First-principles data

Q: What does DFT-PBEsol give for CsSrInBr6 (space group P312)?
A: The C33 is 9.87 GPa, the C44 is 4.84 GPa, the ν (Hill average) is 0.357, the longitudinal sound speed in the polycrystalline material is 2.060 km s⁻¹, the polycrystalline transverse sound velocity is 0.970 km s⁻¹ and the ΘD (elastic) is 93.70 K.

Q: What does optPBE-vdW give for O6 P1 Sb1 Sr1 (space group P312)?
A: The C33 is 133.2 GPa, the C44 is 45.90 GPa, the ν (Hill average) is 0.284, the longitudinal sound speed in the polycrystalline material is 6.337 km s⁻¹, the polycrystalline transverse sound velocity is 3.481 km s⁻¹ and the ΘD (elastic) is 489.8 K.

Q: What does DFT-PBEsol give for B2 Ba1 Co2 (space group I4/mmm)?
A: The C33 is 153.1 GPa, the C44 is 35.43 GPa, the isotropically averaged Drude plasma energy is 3.158 eV, the unscreened plasma energy in the basal plane is 3.362 eV, the Drude plasma energy ħω_p along the c axis is 2.702 eV and the orientationally averaged ρλ figure of merit is 20.19 10⁻¹⁶ Ω m².

Q: What does DFT-PBEsol give for YIrCoSi2 (space group I-4m2)?
A: The C33 is 292.1 GPa, the C44 is 110.4 GPa, the isotropically averaged Drude plasma energy is 4.089 eV, the unscreened plasma energy in the basal plane is 3.478 eV, the Drude plasma energy ħω_p along the c axis is 5.096 eV and the orientationally averaged ρλ figure of merit is 15.39 10⁻¹⁶ Ω m².

Q: What does DFT-PBEsol give for Cl4 Cs1 H2 Rb1 (space group I422)?
A: The C33 is 19.03 GPa, the C44 is 5.41 GPa, the ν (Hill average) is 0.306, the longitudinal sound speed in the polycrystalline material is 2.784 km s⁻¹, the polycrystalline transverse sound velocity is 1.471 km s⁻¹ and the ΘD (elastic) is 162.0 K.

Q: What does DFT-PBEsol give for Ga2 N1 Sc4 (space group I4/mmm)?
A: The C33 is 150.9 GPa, the C44 is 11.29 GPa and the ν (Hill average) is 0.334.

Task: estimate the DFT-PBEsol result for Mg1 O4 Te1 (space group I-4).
Answer: C33 12.64 GPa, C44 4.38 GPa and ν (Hill average) 0.271

Q: What does DFT-PBEsol give for Mn2 O8 Sr3 (space group R-3m)?
A: The C33 is 199.8 GPa, the C44 is 36.69 GPa, the largest normal-mode wavenumber at the simulation cell's Brillouin-zone center is 863.0 1/cm, the maximum atom-resolved spin moment is 1.439 μB, the ν (Hill average) is 0.315 and the longitudinal sound speed in the polycrystalline material is 5.446 km s⁻¹.

Q: What does DFT-PBEsol give for Ca1 Hf1 O6 Sc2 (space group R-3)?
A: The C33 is 128.8 GPa, the C44 is 36.99 GPa, the ν (Hill average) is 0.259, the longitudinal sound speed in the polycrystalline material is 6.298 km s⁻¹, the polycrystalline transverse sound velocity is 3.594 km s⁻¹ and the ΘD (elastic) is 495.9 K.

Q: What does SOGGA give for Ga2 Mg1 S4 (space group P-42m)?
A: The C33 is 60.74 GPa, the C44 is 25.15 GPa, the ν (Hill average) is 0.298, the longitudinal sound speed in the polycrystalline material is 4.899 km s⁻¹, the polycrystalline transverse sound velocity is 2.630 km s⁻¹ and the ΘD (elastic) is 315.4 K.

Q: What does rVV10 give for As1 I4 P3 Te4 (space group P3m1)?
A: The C33 is 36.83 GPa, the C44 is 14.19 GPa, the largest normal-mode wavenumber at the simulation cell's Brillouin-zone center is 270.0 1/cm, the excess enthalpy over a mechanical mixture of P3m1 TeAsI and P3m1 TePI is -0.877 meV atom⁻¹ and the ν (Hill average) is 0.263.

Task: estimate the DFT-PBEsol result for S4 Sn1 Zn2 (space group I-42m).
Answer: C33 65.36 GPa, C44 34.10 GPa, largest normal-mode wavenumber at the simulation cell's Brillouin-zone center 342.1 1/cm, ν (Hill average) 0.249, longitudinal sound speed in the polycrystalline material 4.164 km s⁻¹ and polycrystalline transverse sound velocity 2.408 km s⁻¹

Task: estimate the DFT-PBEsol result for Hf1 Pd6 Zn1 (space group P4/mmm).
Answer: C33 232.9 GPa, C44 100.8 GPa, ν (Hill average) 0.342, longitudinal sound speed in the polycrystalline material 4.759 km s⁻¹, polycrystalline transverse sound velocity 2.330 km s⁻¹ and ΘD (elastic) 316.8 K

Q: What does DFT-PBEsol give for Al2 C2 Hf1 Sc3 (space group P3m1)?
A: The C33 is 200.9 GPa, the C44 is 57.24 GPa, the ν (Hill average) is 0.233, the longitudinal sound speed in the polycrystalline material is 6.320 km s⁻¹, the polycrystalline transverse sound velocity is 3.730 km s⁻¹ and the ΘD (elastic) is 479.2 K.

Q: What does DFT-PBEsol give for Ca3 Cu2 Mg2 P4 (space group P-3m1)?
A: The C33 is 101.7 GPa, the C44 is 48.10 GPa, the ν (Hill average) is 0.214, the longitudinal sound speed in the polycrystalline material is 6.440 km s⁻¹, the polycrystalline transverse sound velocity is 3.885 km s⁻¹ and the ΘD (elastic) is 477.8 K.

Task: estimate the DFT-PBEsol result for Na2BaPtO4 (space group I-4m2).
Answer: C33 82.79 GPa, C44 21.72 GPa, ν (Hill average) 0.291, longitudinal sound speed in the polycrystalline material 4.230 km s⁻¹, polycrystalline transverse sound velocity 2.297 km s⁻¹ and ΘD (elastic) 309.2 K